Computed values

NH3 adsorbed on (CH3)3CN-precovered Mo(110) with 2.9 (CH3)3CN per nm², periodic surface cell of 1.75 square nanometres | optB88-vdW//rev-vdW-DF2 (remark: the same calculation in rev-vdW-DF2 missed its lab check on clean surfaces; the clean surface's cell may differ in width) | coverage-induced change in adsorption energy from the clean surface (positive if weaker) 0.28 eV